Calculations on HfBa6O8 (space group Fm-3m) with r2SCAN meta-GGA yield a net magnetic moment μ of 0.0 μ_B/atom.
Calculations on AuSi (space group P63/mmc) with r2SCAN meta-GGA yield a cell volume per atom of 18 Å^3/atom.
Calculations on a Rh4CsSb12(100) slab (space group Im-3) with r2SCAN meta-GGA yield a specific surface energy of 0.7 J m⁻².
With r2SCAN meta-GGA, we obtain for an Al5Co2Ho3(110) slab (space group P4/mbm) a vacuum work function of 3.1 eV.
With r2SCAN meta-GGA, we obtain for SrHgAl (space group Pnma) a formation energy from the elements of -0.4 eV/atom.
Calculations on UNiBa2O6 (space group Fm-3m) with PBEsol, quasi-harmonic to first order yield an average linear thermal expansion coefficient at room temperature (PBEsol) of 11.6 10⁻⁶/K, a linear thermal expansivity α averaged from 300 K to 1000 K using the PBEsol functional of 12.6 10⁻⁶/K, a Grüneisen γ (PBEsol, 300 K) of 1.75 and an α_V B_T (300 K, PBEsol) of 4.36 MPa/K.
With r2SCAN meta-GGA, we obtain for rocksaline MoMgN2 a formation energy from the elements of -1.1 eV/atom.
With HSE06 hybrid DFT, we obtain for Sr2CuO3 (distrontium copper trioxide) (space group Immm) a Λ at κ_cum/κ_L = 0.5 (HSE06 phonon BTE, 300 K) of 27.4 nm and a four-phonon scattering rate normalized to the total rate for heat-carrying phonons at room temperature (BTE at the HSE06 level) of 5.7 %.
With r2SCAN meta-GGA, we obtain for Co2Hf3Si3 (space group Cmcm) a bandwidth of hyperbolic dispersion of 0.00 eV, a chroma C* of 3, a CIE 1976 lightness (L*) of 74.2, a CIELAB red–green component of 1, a b* component in CIE L*a*b* color space of 3 and a plasma energy (minimum over polarisation directions) of 2.19 eV.
Calculations on AlTi3C (space group P4/mbm) (spin polarisation off) with r2SCAN meta-GGA yield a cell volume per atom of 14 Å^3/atom.
Calculations on CuV2O6 (copper(II) metavanadate) (space group P-1) with HSE06, on the structure from r²SCAN yield an optical permittivity ε_opt of 4.48.
Calculations on AlPO4 (aluminium orthophosphate) (space group I-4) with r²SCAN+rVV10 yield a ρ of 2.28 g/cc, an energy above the lowest-energy combination of other phases of 21 meV per atom and an atomisation energy per atom of 5.98 eV/atom. In experiments on AlPO4 (phase not stated), the density is 2.59 g/cm³ (298 K, hexagonal).
Calculations on wurtzite mercury(II) telluride with r²SCAN+rVV10 yield a computed VBM–CBM gap of 0.0 eV. In experiments on HgTe (zincblende, F-43m), the band gap is 0.0 eV (298 K, zero-gap, direct).
Calculations on a Ru2Ta(102) slab (space group I4/mmm) with r²SCAN+rVV10 yield a specific surface energy of 3.1 J m⁻².
Calculations on Al5Ti2Sc (space group I4/mmm) with linear response in PBEsol yield an electron-phonon interaction constant λ of 0.26.
With phonons alone in r²SCAN, at 300 K, we obtain for Y6BeSe5 (space group C2/m) an electron λ_mfp (300 K, r2SCAN) of 8.0 nm.
Calculations on Zr2CoAl8 (space group P4/mmm) with G0W0 from r²SCAN yield a G0W0 electron lifetime at 2 eV of 9.3 fs, an electron IMFP at 2 eV (G0W0) of 3.7 nm, an electron IMFP at 5 eV (G0W0) of 1.0 nm, a G0W0 quasiparticle lifetime of holes 2 eV below the Fermi level of 8.8 fs and a G0W0 hole inelastic mean free path at 2 eV of 2.6 nm.
Calculations on ZnCaGe (space group P63/mmc) with r2SCAN meta-GGA yield a cell volume per atom of 22 Å^3/atom.
Calculations on ZnMn2O4 (space group I41/amd) (gap: G0W0, wavelength: 193, period: 100, width: 30, height: 150) with r²SCAN+U with the gap of VASP's G0W0 from r²SCAN, with independent particles yield a film refractive index at 193 nm of 2.16 and an imaginary part of the film's refractive index at 193 nm of 1.22.
Calculations on LaPtSn (space group P-62m) with r2SCAN meta-GGA yield a B_0 of 101 GPa.
With Boltzmann equation in r²SCAN, with Ga's mass set to 114.8, we obtain for GaGd3O6 (space group R-3) (temperature: 300, mass of: Ga, mass: 114.8) (remark: without scattering by spins) a b-direction κ_ph at room temperature from the Peierls–Boltzmann equation at the r²SCAN level, with one element assigned a different atomic mass of 6.32 W m-1 K-1 and a κ_L along c at room temperature (r2SCAN BTE, mass of one atomic species changed) of 5.40 W m-1 K-1.
Calculations on Cd4TeS3 (space group R3m) with r2SCAN meta-GGA yield a net magnetic moment μ of 0.0 μ_B/atom.
Calculations on a Cd2RhTh(010) slab (space group Cmcm) with r2SCAN meta-GGA yield a specific surface energy of 1.2 J m⁻².
Calculations on W3Bi17O34 (space group P1) with r²SCAN+U (remark: without LO-TO splitting) yield a highest optical phonon frequency at Γ of 881 cm^-1.